We ran transition-state theory on HSE06-D3(BJ)//r2SCAN+rVV10 on MoO2Cl2 adsorbed on a full inhibitor layer of pyridine (bound by pyridine → pyridine*; 2.1 per nm²), less one molecule per cell, on amorphous SiO2 with 4.1 OH per 100 Å² of surface (1.45 nm² cell) (remark: not checked against measurements; one patch of a glass that a learned potential made; the slab has a lower form; with estimated vibrations) and found that its Arrhenius activation energy of molecular desorption (400 °C) is 1.01 eV, its log10 of the rate constant of molecular desorption in s⁻¹ (250 °C) is 7.5, its log10 of the rate constant of molecular desorption in s⁻¹ (400 °C) is 9.7 and its log10 of the rate constant of molecular desorption in s⁻¹ (550 °C) is 11.1.
We ran transition-state theory on rev-vdW-DF2//r2SCAN+rVV10 on the reaction O-H* + HfCl4 → O-HfCl3* + HCl at a full inhibitor layer of butanethiol (bound by BuSH + OH* → C4H9S* + H2O; 4.1 per nm²), less one molecule per cell, on amorphous MoO3 with 4.1 OH per nm² (a model of molybdenum's native oxide) (1.46 nm² cell, gas at 10 Pa) (remark: not checked against measurements; from a constrained structure, not a true saddle; one patch of a glass that a learned potential made; the products lie above the transition state; the separated products may be too high; with estimated vibrations) and found that its log10 of the net rate per site in s⁻¹, ignoring competing reactions (150 °C) is 3.6, its log10 of the net rate per site in s⁻¹, ignoring competing reactions (250 °C) is 3.5 and its log10 of the net rate per site in s⁻¹, ignoring competing reactions (350 °C) is 3.3.